## [LaF(H2O)8]²⁺ dissolved in water, capped square antiprismatic, singlet
ωB97M-V/SMD//B3LYP-D4 with no outer waters results
WBI(La–F): 0.41
lowest La–OH2 Wiberg bond index: 0.20
maximum lanthanum–water bond order (Wiberg): 0.25